Simulation summary

KLiHfSe3 (space group Cmcm)
functional: r2SCAN
mean atomic volume: 24.5 Å^3/atom

Ba₂ThTiO₆ (barium thorium titanium oxide) (space group R-3)
functional: HSE06
calculated minimum vertical gap between the valence and conduction bands: 4.62 eV

PrOs2B2 (space group Fddd)
functional: r2SCAN
mass per unit volume: 11.86 g/cm^3
ΔE vs. competing phases: -55 meV/atom
density of states at the Fermi level: 0.36 per eV per atom

LiZnVO₄ (lithium zinc vanadate) (space group Pc)
functional: r2SCAN
calculated E_g: 3.51 eV

antifluorite Rb2O (space group Fm-3m)
functional: the Bethe-Salpeter equation (on r²SCAN's bands)
lowest singlet exciton binding energy from the Bethe–Salpeter equation: 0.620 eV

Zr₂TiN₃ (zirconium titanium nitride) (space group P-3m1)
functional: anisotropic Eliashberg theory in PBEsol
superconducting critical temperature T_c (anisotropic Migdal–Eliashberg): 8.5 K

RbTiF₅ (rubidium titanium fluoride) (space group C2/m)
functional: r2SCAN
magnetic moment: 0.00 μB/atom

AgMgF₃ (silver magnesium fluoride) (space group R-3)
functional: r²SCAN+rVV10
mean atomic volume: 13.1 Å^3/atom

Na₄Ag₂Se₃ (sodium silver selenide) (space group Immm), temperature: 300
functional: PET-MAD, anharmonic (SCPH), at 300 K, on a structure that the potential relaxed and DFT didn't
mean atomic volume at room temperature by SCPH with a machine-learned force field (MLFF): 27.01 Å^3/atom

Br₂H₆N₂Sn (space group Imm2)
functional: r²SCAN+rVV10
mean atomic volume: 14.9 Å^3/atom

Ti2SbS (space group P63/mmc)
functional: r2SCAN
magnetic moment: 0.00 μB/atom

Sr-In compound Sr₂In (space group I4/mmm)
functional: r2SCAN
ΔE vs. competing phases: 41 meV/atom
density of states at the Fermi level: 0.73 per eV per atom

LiAgSnS3 (space group Cc)
functional: r²SCAN+rVV10
magnetic moment: 0.00 μB/atom

MgCdF₄ (magnesium cadmium fluoride) (space group Cmc2₁)
functional: r²SCAN, of the electrons alone, at long wavelengths
refraction index: 1.524
linear birefringence: 0.056

V-Cu-Ga compound V₂Cu₃Ga₈ (space group I-43d)
functional: r2SCAN
mass per unit volume: 7.06 g/cm^3
ΔE vs. competing phases: -25 meV/atom
cohesive energy (E_coh): 3.59 eV/atom
density of states at the Fermi level: 0.22 per eV per atom

CaI₄PbSb₂ (space group P3m1)
functional: r²SCAN+rVV10
magnetic moment: 0.00 μB/atom